* SrPbAlNbO6 in F-43m: HSE06+BSE binding energy of the first direct exciton 0.587 eV, index of refraction at 589 nm (excitons included) 2.487